Computed values

## perovskite-type GdScO3, P21/m film in (001) orientation, strained -2% along both in-plane directions
r2SCAN+rVV10 results
remark: not checked against measurements
mean bond length of Gd: 2.350 Å
shortest bond of Gd: 2.230 Å
effective coordination number of Gd: 6.1
largest displacement of Gd from its ideal site: 0.38 Å
mean bond length of Sc: 2.077 Å
shortest bond of Sc: 2.044 Å

## second transition state in the aqueous cleavage of the Ge-Ge bond of Ge(OH)3-GeH3 (a cluster model of germanium) by water, 3 further explicit waters, in pure water, associative path; at this point: Ge-Ge breaks
ωB97M-V/SMD//B3LYP-D4 results
Ge-Ge Wiberg bond order (bond to the leaving group): 0.09
intrinsic atomic orbital charge on the central Ge: 1.76 e
intrinsic atomic orbital charge on the leaving Ge: -0.40 e

## clean Mo(110), reaction MoO2Cl2 → MoO2Cl* + Cl* at a full inhibitor layer of ethanol (bound by EtOH → C2H5O* + ½ H2; 5.9 per nm²), lateral cell area 1.54 nm², under 10 Pa of gas
transition-state theory on rev-vdW-DF2//r2SCAN+rVV10 results
remark: not checked against measurements; from a constrained structure, not a true saddle; the adsorbed precursor is ionized, so this holds only at about one per cell; the inhibitors move aside, over an unknown barrier; the top may be a constrained point on the way into the layer; with estimated vibrations
Arrhenius activation energy of the reaction from the adsorbed state (400 °C): 0.51 eV
log10 of the rate constant of the reaction from the adsorbed state in s⁻¹ (400 °C): 8.0

## surface step SiCl* + H* → HCl* + Si* over Si-terminated Mo3Si(110)
harmonic transition-state theory on RPBE//rev-vdW-DF2 results
remark: only an estimate, as no saddle converged
log10 of the forward rate constant in s⁻¹ (200 °C, per site at unit coverages): 0.9
log10 of the forward rate constant in s⁻¹ (300 °C, per site at unit coverages): 3.2
log10 of the forward rate constant in s⁻¹ (400 °C, per site at unit coverages): 4.8
log10 of the backward rate constant in s⁻¹ (300 °C, per site at unit coverages): 9.3

## free-standing (001) slab of polar orthorhombic (Pca21) Hf0.5Zr0.5O2 with 6 cation layers, polar axis c, Hf and Zr in alternate planes, 1×2 cell, with 2 × (OH⁻ added on the positive face and H⁺ added on the negative face), doped with 1 Ti for Hf per 53 Å² cell, dopants in the outermost cation layer at the polarization's positive face
PBEsol on r2SCAN+rVV10 geometries results
remark: not checked against measurements
solution energy (taking up rutile TiO2 and giving off monoclinic HfO2): -0.684 eV per Ti

## In-Ga-O in the amorphous phase (In:Ga at. ratio 1:2), O atom (bonded to 3 Ga; 3.65 Å from the defect) at an O vacancy (charge +2; the missing O was bonded to 1 In and 2 Ga; nearest metals Ga at 2.1 Å, In at 2.1 Å, Ga at 2.2 Å, Ga at 2.6 Å and Ga at 3.4 Å)
HSE06 on r2SCAN geometries results
remark: such values missed their lab check; a learned potential made the glass; includes a lasting rearrangement of the glass
quadrupole coupling C_Q of ¹⁷O: 5.93 MHz

## amorphous In2O3, O atom (neighbours In at 2.03 Å (which has 5 O), In at 2.19 Å (6 O), In at 2.21 Å (6 O), In at 2.22 Å (5 O); 2.58 Å from the defect) at an O vacancy (charge +2; the missing O was bonded to 4 In; nearest metals In at 1.9 Å, In at 2.3 Å, In at 2.6 Å, In at 2.8 Å and In at 3.0 Å), 1 eV smearing, energy calibration from the experimental ZnO peak position
LAK with a full core hole on r2SCAN geometries results
remark: not checked against measurements; a learned potential made the glass
peak cross-section of the O K-edge absorption (1st of 2 peaks): 1.10 Mb
peak cross-section of the O K-edge absorption (2nd of 2 peaks): 1.01 Mb

## gaseous BH2(CF3)
PBE0-D3(BJ) results
dipole moment: 1.88 D
HOMO energy: -10.14 eV
computed HOMO-LUMO gap: 7.38 eV
zero-point energy: 90.3 kJ/mol
standard entropy at 298 K: 305 J/(mol K)
harmonic wavenumber of the strongest infrared band: 1179 cm-1

## melt-quenched amorphous InGaZnO4 (quench rate 270 K/ps), O atom (bonded to 3 In; 2.09 Å from the defect) at an O vacancy holding two H (charge +2; as one H on metal and a hydroxyl; the missing O was bonded to 1 In, 1 Ga and 2 Zn; nearest metals Ga at 1.8 Å, Zn at 2.1 Å, In at 2.3 Å, Zn at 2.5 Å and Zn at 3.3 Å)
r²SCAN results
remark: not checked against measurements; a learned potential made the glass; without the cell's charged background, about 0.2 eV higher per unit of positive charge; with the core hole its sign may differ
initial-state O 1s binding-energy shift (relative to its element's mean in the defect-free film): 0.02 eV
initial-state O 1s binding-energy shift (relative to the same atom without the defect): 0.22 eV

## otherwise Cl-covered Si(001)-2×1, reaction BCl3(g) → BCl2* + Cl* (dissociative adsorption) at the two atoms of one dimer (bare Si and bare Si), 2.36 nm² cell
HSE06-D3(BJ)//r2SCAN+rVV10 with a ωB97M-V cluster correction results
remark: not checked against measurements
adsorption energy before reaction (negative if bound): -0.37 eV
reaction energy (from the separated reactants to the product): -2.33 eV

## hydroxylated m-HfO2(-111) with singly coordinated and bridging OH at 2.3 and 2.3 per nm² respectively, after HCl adsorption of 4.6 per nm², removal of one surface atom as H2O(g), periodic surface cell, 1.31 nm² in area
rev-vdW-DF2//r2SCAN+rVV10 results
remark: not checked against measurements; an upper bound
removal energy (at the easiest site found, with any ligands taken from the surface): 1.35 eV

## amorphous In-Ga-Zn oxide (In:Ga:Zn = 1:3:6), O atom (neighbours Zn at 1.96 Å (which has 4 O), Zn at 1.97 Å (4 O), Zn at 1.98 Å (4 O), Zn at 2.10 Å (4 O); 2.47 Å from the defect) at interstitial H (charge 0; as H on metal; nearest metals Zn at 1.7 Å, In at 2.3 Å, Zn at 2.5 Å, Ga at 2.6 Å and Ga at 3.2 Å)
HSE06 on r2SCAN geometries results
remark: a learned potential made the glass; the structure isn't a minimum in HSE06; this form is never the stable one in HSE06
isotropic ¹⁷O hyperfine coupling: -34.5 MHz
principal ¹⁷O hyperfine value (smallest in size): -21.1 MHz
principal ¹⁷O hyperfine value (middle in size): -21.3 MHz
principal ¹⁷O hyperfine value (largest in size): -61.2 MHz